Simulation summary

L11 NiCu, -1.6% uniaxial strain along [1-100]
functional: EAM (force field)
volume: 11.3 Å³/atom

Bi4Te3Se3, sheet, +0.75% biaxial strain in its plane
functional: RPBE
electron effective mass: 0.10 m_e

VSe$_2$, 2D sheet
functional: PBE
mean distance to the nearest neighbour: 2.498 Å
height between the outermost atoms: 3.154 Å
lattice constant a: 3.356 Å
mean distance from the V site to its 6 nearest neighbours: 2.498 Å

PtLi$_3$Sn$_4$ (P2/m)
functional: PET-OMAD-S (machine-learned potential)
remark: doubtful: it relaxed to a cell whose proportions differ from the given one's by over 8%
formation energy: -0.29 eV/atom